Computed values

Si3Ge2C3(110) surface (Fmm2, #42), film 7.1 angstroms in thickness
functional: PBEsol
workfunction: 4.81 eV

Ge3Si3N8 (Imm2), neutral N interstitial, 28-atom cell
functional: PBEsol
maximum host-atom displacement: 0.489 Å

CoNiAl2 (I4/mmm, #139)
functional: EAM (force field)
Hill-averaged shear modulus GH: 89.70 GPa
Hill Young's modulus EH: 226.0 GPa
elastic constant C11: 292.0 GPa
elastic constant C12: 61.18 GPa
elastic constant C13: 111.5 GPa
elastic constant C33: 257.8 GPa

SnCuO2 (P4mm), sheet, 2 layers
functional: PBE+D3(BJ)
mean nearest-neighbour (NN) spacing: 2.025 Å
height difference Δz between the highest and lowest atoms: 5.914 Å
average interlayer spacing: 4.352 Å